Simulation summary

[HSEsol] zirconium orthosilicate (space group I4_1/amd, #141), Y-for-Zr substitution, lowest-energy structure taken separately for each charge (remark: the supercell may bias an open shell's anisotropy; not checked against measurements): rate of change of the formation energy with equibiaxial tensile strain in (001), charge +1, Fermi level at the top of the valence band = -148 meV/%, dE_f/dε for uniaxial stress ∥ [100] (ε > 0 in tension, q = +1, EF = E_VBM, min. over orientations) = -72 meV/%, strain coefficient of the formation energy (tension positive) for uniaxial loading along [100] with free lateral relaxation, most positive over orientations, charge +1, Fermi level at EV = -68 meV/%
[DD-r2SCAN] hexagonal lanthanum(III) oxide, Co-for-La substitution, lowest-energy structure taken separately for each charge (remark: the supercell may bias an open shell's anisotropy; not checked against measurements): biaxial strain coefficient of the formation energy, (001) plane, tensile strain positive, charge state q = 0 = 188 meV/%, rate of change of the formation energy with uniaxial-stress tensile strain along [100], q = 0, lowest value over orientations = 27 meV/%, strain derivative of the defect formation energy for uniaxial stress along [100] (tensile strain positive), charge state 0, maximum over defect orientations = 41 meV/%
[DD-r2SCAN] monoclinic zirconium oxide (space group P2_1/c, #14), Cl-for-O substitution, lowest-energy structure taken separately for each charge (remark: the supercell may bias an open shell's anisotropy; not checked against measurements): biaxial strain coefficient of the formation energy, (001) plane, tensile strain positive, charge state q = 0 = -234 meV/%, slope of defect formation energy vs. axial tensile strain, uniaxial stress in the [100] direction, q = 0 = -14 meV/%
[DFT-HSE06] ordered Hf0.5Zr0.5O2 (space group Pc, #7), Ta-for-Hf substitution, ordered phase of the alloy, minimum-energy defect configuration at each q (remark: the supercell may bias an open shell's anisotropy; not checked against measurements): biaxial strain coefficient of the formation energy, (001) plane, tensile strain positive, charge state q = 0 = 42 meV/%, slope of defect formation energy vs. axial tensile strain, uniaxial stress in the [100] direction, q = 0 = 18 meV/%